Calculated properties

At the DFT-PBE level, HfGe$_{2}$O$_{6}$ (P4$_{2}$/mnm) shows a magnetic moment of 0.00 μB/atom.

According to r²SCAN+rVV10, Y$_{2}$CI$_{2}$ (P$\bar{3}$m1) has a magnetic moment of 0.00 μB/atom.

According to DFT-PBE, Ti$_{3}$TaC$_{2}$N$_{2}$ (R$\bar{3}$m) has a magnetic moment of 0.00 μB/atom.

As measured, ZnSnP2 (I-42d) has a density of 4.53 g/cm³ (chalcopyrite, from lattice constants). According to DFT (r2SCAN), chalcopyrite ZnSnP2 (I-42d) has a density of 4.52 g/cm³, an energy above competing phases of -26 meV/atom and a cohesive energy of 3.15 eV/atom.

At the r²SCAN+rVV10 level, Sr$_{2}$SiS$_{4}$ (Fd$\bar{3}$m) shows a formation energy of -1.57 eV/atom.

At the DFT (r2SCAN) level, Cs$_{5}$Sr$_{2}$F$_{9}$ (C2/m) shows a density of 4.30 g/cm³ and a cohesive energy of 4.28 eV/atom.

At the DFT (r2SCAN) level, Li$_{3}$Sc(BO$_{3}$)$_{2}$ (P2$_{1}$/c) shows a density of 2.65 g/cm³, an energy above competing phases of -5 meV/atom and a cohesive energy of 5.98 eV/atom.

According to r²SCAN+rVV10 with independent particles and HSE06's gap, at long wavelengths, CsAuSe3 (C2/c) (gap: HSE06, wavelength: 589, thickness: 500) has a long-wave refractive index by independent particles of 2.62 and a long-wave birefringence by independent particles of 0.385.

According to DFT (r2SCAN), Cs2CaSi4 (P21/m) has a density of 3.07 g/cm³, an energy above competing phases of 35 meV/atom and a cohesive energy of 3.40 eV/atom.

According to DFT-PBE, cesium zirconate (Cmcm) has a magnetic moment of 0.00 μB/atom.

According to hybrid DFT (HSE06), RbKSn2 (C2/c) has a calculated band gap of 1.10 eV.

At the r²SCAN+U+rVV10 level, FeMoCl$_{6}$ (Cc) shows a volume of 23.8 Å³/atom.

According to DFT-PBE, Rb$_{2}$HgTe$_{2}$ (Ibam) has a calculated band gap of 1.30 eV.

At the DFT (r2SCAN) level, Ta$_{2}$VC$_{2}$ (Cmcm) shows a formation energy of -0.51 eV/atom.

According to DFT (r2SCAN), Li2CoFeO4 (P2/m) has a largest atomic moment of 3.90 μB, a magnetisation of 0.00 T and a lead of parallel spins over the best other order of -4 meV per magnetic atom.

According to DFT (r2SCAN), CaEuO$_{2}$ (R$\bar{3}$m) (remark: the magnetic order is undecided) has a magnetic moment of 1.75 μB/atom.

At the r²SCAN+U+V level, KVMoF6 (Pmmm) (element: Mo) shows a mean U by linear response in r2SCAN of 3.85 eV and a mean V to the ligands by linear response in r2SCAN of 1.41 eV.

At the DFT (r2SCAN) level, YCu$_{2}$BS$_{4}$ (I$\bar{4}$2m) shows a density of 4.49 g/cm³ and a cohesive energy of 4.71 eV/atom.

At the hybrid DFT (HSE06) level, TlPaSe3 (Pm-3m) shows a calculated least direct gap of 1.65 eV.

At the r²SCAN+rVV10 level, NaCuMnTe$_{2}$ (P3m1) shows a magnetic moment of 0.00 μB/atom.

According to DFT (r2SCAN), AgCuF$_{5}$ (P$\bar{1}$) has a volume of 13.2 Å³/atom.

According to hybrid DFT (HSE06), ScPaF8 (Pm-3m) has a calculated band gap of 5.78 eV.

At the DFT (r2SCAN) level, Ti$_{3}$Ru$_{4}$Sn$_{4}$ (R$\bar{3}$m) shows a volume of 18.9 Å³/atom.

According to DFT (r2SCAN), Cu6CrO8Cl (Fm-3m) has a volume of 11.2 Å³/atom.